Computed values

When the C$_{\mathrm{i}}$-Va$_{\mathrm{Al}}$ complex in AuAl (P2$_{1}$/m) (aluminum vacancy on the 2e site, nearest neighbour Au at 2.59 Å, β = 92°) is calculated with RPBE (remark: not checked against measurements; a lower pair with a displaced host atom isn't counted; may depend on the cell's size; only metastable, as the same atoms are lower as a pair), the relative formation energy of C (most stable site = 0) under extreme Au-rich conditions, at which a native defect forms at no energy cost is 0.76 eV, the relative formation energy of C (most stable site = 0) under extreme Al-rich conditions, at which a native defect forms at no energy cost is 2.49 eV and the formation energy above that of the most favorable C site, for chemical potentials at the middle of their allowed range is 1.63 eV.